First-principles data

PET-MAD-S 1.6 (machine-learned potential) run on trigonal CdHgZnS3 (P3m1) finished: mean atomic volume = 23.6 Å³/atom
PBE run on trigonal YScInN3 (P3m1), -1.5% biaxial strain parallel to (0001) finished: mean atomic volume = 12.8 Å³/atom